When Fe₁₆Al₆GeO₃₂ in P1, triclinic is calculated with r2SCAN, the shear modulus G is 80 GPa and the Young's modulus of elasticity is 213 GPa.
When Y3MnFe2C6 in Amm2 (double counting: fixed, bands: r2scan, kelvin: 600) is calculated with r2SCAN+DMFT at 600 K with a fixed double counting, the share of the density of states projected onto magnetic ions at the poorer gap edge in dynamical mean-field theory (0 if there is no gap or a wide band sets it) is 0.00 %.
When Be₂Sb₂O₇ in P-1, triclinic is calculated with r2SCAN, the volume per atom is 10.2 Å³/atom.
We ran r2SCAN+U on RbNiO₂ in I-42d, tetragonal and found that its bulk modulus B is 66 GPa.